SrCd2Ge2 in I4/mmm, neutral Cd-on-Ge antisite, 25-atom cell; r2SCAN+SOC; DOS near EF (about ±0.4 eV) 0.272 states/eV per atom